With ωB97X-D3(BJ), we obtain for the transition state of the gas-phase silylation Ti(N(CH3)2)4 + SiH4 → Ti(N(CH3)2)3(SiH3) + HN(CH3)2 (via the spin-singlet route) a length of the breaking Ti–N bond of 2.14 angstrom, a Ti-N Mayer bond order (breaking bond) of 0.51, a length of the breaking H–Si bond of 2.20 angstrom, a H-Si Mayer bond order (breaking bond) of 0.51, an interatomic distance R(Ti-Si) of the incipient bond of 3.79 angstrom and a Mayer bond order of the incipient Ti···Si bond of 0.12.
With B3LYP-D4/C-PCM, we obtain for the first transition state in the aqueous cleavage of the Ti-N bond of Ti(OH)3-NHTi(OH)3 (a cluster model of the oxidised surface of a nitride of Ti) by HO2⁻ (keeping its O-O bond) (3 further explicit waters, etchant at 1 mol/L, a path on which the metal first binds the new group; at this point: Ti-O forms) a Ti–N(leaving group) distance of 2.083 angstrom, a magnitude of the imaginary wavenumber of 62 cm^-1, a titanium–oxygen separation along the forming bond of 3.183 angstrom and an angle between the forming bond and the leaving-group bond of 163 °.
Calculations on the reactant complex of the gas-phase ligand exchange Ti(N(CH3)2)3Cp + AlH3 → TiH(N(CH3)2)2Cp + AlH2(N(CH3)2) (calculated as a singlet) with ωB97X-D3(BJ) yield a Ti-N bond length (bond that breaks during the reaction) of 2.09 angstrom, a MBO(Ti–N) for the bond broken during the reaction of 0.60, an Al-H bond length (bond that breaks during the reaction) of 1.61 angstrom, a MBO(Al–H) for the bond broken during the reaction of 0.87, a Ti–H separation for the bond created by the reaction of 3.35 angstrom and a MBO of the Ti–H bond that forms in the reaction of 0.10.
Calculations on the reactant complex of the gas-phase reaction Ti(N(CH3)2)4 + Si(OH)(NH2)3 → Ti(OSi(NH2)3)(N(CH3)2)3 + HN(CH3)2 (singlet; second reactant: a molecular model of a silanol on nitride; surface modeled: silicon nitride) with ωB97X-D3(BJ) yield a Ti-N bond length (bond that breaks during the reaction) of 1.94 angstrom, a MBO(Ti–N) for the bond broken during the reaction of 0.77, a H-O bond length (bond that breaks during the reaction) of 0.98 angstrom, a MBO(H–O) for the bond broken during the reaction of 0.86, a Ti–O separation for the bond created by the reaction of 3.90 angstrom and a MBO of the Ti–O bond that forms in the reaction of 0.02.
Calculations on gaseous Ti(NMe2)3(OiPr) with PBE0-D3(BJ) yield a d(Ti-N), centre to ligand of 1.899 angstrom, a d(Ti-O), centre to ligand of 1.805 angstrom, an intrinsic atomic orbital (IAO) charge of the central Ti atom of 1.35 e and a q(Ti) of the central atom from Bader analysis of 2.16 e.
Calculations on the gas-phase ligand exchange Ti(N(CH3)2)4 + Si2H6 → TiH(N(CH3)2)3 + CH3N(CH3)SiH2SiH3 with ωB97X-D3(BJ) yield a Ti–N bond distance (reacting bond, first reactant) of 1.90 angstrom, a BO_Mayer(Ti–N) of the reacting bond in reactant 1 of 0.96, a Hirshfeld atomic charge on titanium in reactant 1 of 0.51 e, a second reactant's reacting Si–H bond length of 1.49 angstrom, a Mayer bond order (MBO) of the reactive Si–H bond in the second reactant of 0.95 and a Hirshfeld charge of the reacting Si atom in the second reactant of 0.2 e.
Calculations on gaseous Ti(NMe2)(OH)2 (name: (dimethylamido)dihydroxotitanium) with ωB97X-D3(BJ) yield a distance between the titanium and nitrogen atoms of 1.892 angstrom, a Ti(center)–O(ligand) distance of 1.818 angstrom, a N–Ti–O angle of 116 ° and an angle subtended at Ti by two O atoms of 128 °.
Calculations on gaseous Ti(NMe2)3(OSiMe3) with PBE0-D3(BJ) yield a d(Ti-N), centre to ligand of 1.890 angstrom, a d(Ti-O), centre to ligand of 1.826 angstrom, an intrinsic atomic orbital (IAO) charge of the central Ti atom of 1.37 e and a q(Ti) of the central atom from Bader analysis of 2.17 e.
With ωB97X-D3(BJ), we obtain for the gas-phase reaction Ti(N(CH3)2)4 + SiH(NH2)3 → TiH(N(CH3)2)3 + Si(NH2)3(N(CH3)2) (second reactant: a molecular model of a hydride on nitride; surface modeled: silicon nitride) a Ti–N bond distance (reacting bond, first reactant) of 1.90 angstrom, a BO_Mayer(Ti–N) of the reacting bond in reactant 1 of 0.96, a Hirshfeld atomic charge on titanium in reactant 1 of 0.51 e, a second reactant's reacting Si–H bond length of 1.49 angstrom, a Mayer bond order (MBO) of the reactive Si–H bond in the second reactant of 0.95 and a net atomic charge of Si in the second reactant from Hirshfeld analysis of 0.42 e.
Calculations on the gas-phase protolysis Ti(N(CH3)2)4 + NH3 → Ti(N(CH3)2)3(NH2) + HN(CH3)2 with ωB97X-D3(BJ) yield a newly formed Ti–N bond distance in product 1 of 1.93 angstrom, a Mayer bond order (MBO) of the newly formed Ti–N bond in the first product of 1.04, a charge on Ti in the first product from Hirshfeld population analysis of 0.51 e, a new H–N bond length in the second product of 1.01 angstrom and a Mayer bond order between the newly bonded H and N atoms in the second product of 0.98.